{"compound": "orthorhombic silicon carbodiimide nitride", "space_group": "Aea2", "system": "interstitial P atom", "method": "DFT-r2SCAN", "distance from the P atom to its nearest neighbour, N (charge +3) [Å]": 1.81, "distance from the P atom to its nearest neighbour, N (charge +2) [Å]": 1.82, "distance from the P atom to its nearest neighbour, N (charge +1) [Å]": 1.75, "distance from the P atom to its nearest neighbour, C (charge 0) [Å]": 1.75, "distance from the P atom to its nearest neighbour, C (charge -1) [Å]": 1.79, "distance from the P atom to its nearest neighbour, C (charge -2) [Å]": 1.85}